Simulation summary

Crystal & Symmetry & Method & Theoretical energy band gap [eV] \\
\hline
tetragonal NbF$_5$ & P4/n & DD-r2SCANH & 10.22 \\
rhombohedral Ca$_4$As$_2$BrI & R$\bar{3}$m & DFT (PBEsol) & 1.34 \\